Simulation summary

When SnS2 (P-3m1) is measured, the electron affinity is 4.16 eV (single crystal, 300 K, slight surface contamination, possible band bending, XPS and IPES). We ran PBEsol+D3(BJ) on a 2D form of 2H-tin(IV) sulfide (2 monolayers) and found that its CBM depth below vacuum is 5.27 eV.

When a (1 0 0) slab of magnesium orthostannate (Mg2SnO4) in Pbam, No. 55 (5.2 Å slab) is calculated with PBE+D3, the CBM depth below vacuum is 4.60 eV.

We ran PW91 on a 2D form of 3R-tungsten disulphide in R3m, No. 160 (3 monolayers) (remark: doubtful) and found that its CBM depth below vacuum is 3.92 eV.

In experiments on AlN (P63mc), the electron affinity is 1.9 eV. When the (110) surface of AlN in F-43m (7.7 Å film) is calculated with HSE06@PBE, the CBM depth below vacuum is 2.75 eV.